(CH3)2NNH2 adsorbed on Mo(110) precovered with 1.1 PhMe per nm², surface cell area 1.75 nm² by rev-vdW-DF2 → minimum adsorbate–surface N–Mo distance 2.30 angstrom, C–N bond length in the adsorbate 1.48 angstrom, N–N bond distance in the adsorbate 1.48 angstrom